DFT results

H2O* → OH* + H* on Ru(10-15) already carrying 13.3 × 10¹⁴ O adatoms/cm², 1.35 nm² cell | harmonic transition-state theory on RPBE//rev-vdW-DF2 (remark: the layer rearranges into a higher form than its reference, and a lower one may exist; the barrier may be too high, as the path starts above the reactants' lowest state; the search may have missed a lower arrangement of the layer; the reactant is unbound in this method, so this means little) | log10(k_f/s⁻¹) at 200 °C: -3.1 | log10(k_f/s⁻¹) at 300 °C: -0.3 | log10(k_f/s⁻¹) at 400 °C: 1.7
the reaction Mo(CH2CHCH2)Cp(CO)2* → Mo(cyclo[CCHCHCHCH])(CH2CHCH2)(CO)2* + H* on Mo(321) | harmonic transition-state theory on rev-vdW-DF2 (remark: this method missed its lab check on barriers; a lower path, on which other bonds change too, may exist; the barrier may be far too high, as the path may not begin at the reactant's lowest pose) | log10(k_f/s⁻¹) at 200 °C: -9.4 | log10(k_f/s⁻¹) at 300 °C: -5.3 | log10(k_f/s⁻¹) at 400 °C: -2.3 | log10 of the reverse rate coefficient in s⁻¹ per surface site at 300 °C, for unit coverages of the reacting species: -14.9 | log10 of the reaction probability per gas-surface collision at 300 °C: 0.0